First-principles data

PdCo<sub>2</sub>NiGe<sub>2</sub> [P3m1, No. 156], iron substitutional on nickel, 1 out of 6 by DFT-PBEsol (remark: doubtful) -> net spin magnetic moment per cell 4.278 Bohr magnetons
NaBaSr<sub>3</sub>Ta<sub>3</sub>O<sub>12</sub> [R-3m, No. 166] by DFT-PBEsol -> formation energy per atom -2.9 eV per atom
Sr<sub>2</sub>Zr<sub>3</sub>O<sub>8</sub> [C2/m, No. 12] by MACE-MPA-0+D3(BJ) (machine-learned potential) -> formation energy per atom -3.4 eV per atom
In<sub>7</sub>GaAs<sub>6</sub>Sb<sub>2</sub> [Pm, No. 6] by hybrid DFT (HSE06) -> formation energy per atom -0.3 eV per atom
ZrNiCu<sub>4</sub> [F-43m, No. 216], neutral zirconium vacancy defect, 24 atoms per supercell, pure elements as reference by DFT (r2SCAN) -> ΔE<sub>f</sub> 4.0 eV
BaCa<sub>3</sub>Pd, (10-10)-oriented slab, approximately 14 Å thick, indexed in the ordered unit cell, with Sr on the outermost Ba sites by DFT (r2SCAN) -> work function φ 2.7 eV
Cd3ZnS2Te2 [P3m1], neutral Cd-on-Te antisite (next to 4 Cd), 32-atom cell by DFT (r2SCAN) -> mean outward NN displacement Δr around the defect -0.017 angstrom, maximum host-atom displacement 0.190 angstrom
Ge<sub>3</sub>SeTe<sub>2</sub> [P3m1, No. 156], (11-20) facet, thickness t = 4.1 Å by DFT (LDA) (remark: doubtful: it includes the strain energy of another functional's geometry) -> surface energy per unit area 0.4 J/m^2
Nb4W2RuCu [R-3m] by optB88-vdW -> electronic density of states near the Fermi level (within about 0.4 eV) 0.620 states/eV per atom
CuInGa<sub>3</sub> [P2<sub>1</sub>/m, No. 11], (010) facet, thickness t = 7.8 Å by DFT-PBEsol -> surface energy per unit area 0.8 J/m^2
Mg<sub>2</sub>YPd [Cmcm, No. 63], gold substitutional on palladium, 1 out of 6 by DFT (r2SCAN) -> electronic density of states near the Fermi level (within about 0.4 eV) 0.529 states/eV per atom
CaLa<sub>2</sub>Zn [Immm, No. 71], (001) facet, thickness t = 6.1 Å by DFT (r2SCAN) -> surface energy per unit area 0.9 J/m^2
ScAgTe<sub>2</sub>O<sub>8</sub> [Cmmm, No. 65], (010) facet, thickness t = 7.1 Å by DFT-PBEsol -> calculated energy gap 0.0 eV
NiAu<sub>2</sub>Sn<sub>4</sub> [C2/m, No. 12] by DFT (r2SCAN) -> shortest interatomic distance 2.617 angstrom
NbCo<sub>2</sub>B<sub>2</sub> [Cmc2<sub>1</sub>, No. 36], (010) facet, thickness t = 14.2 Å by DFT (r2SCAN) -> electronic density of states near the Fermi level (within about 0.2 eV) 0.669 states/eV per atom
Ge2SnSiO8 [Imm2] by WC -> formation energy per atom -1.8 eV per atom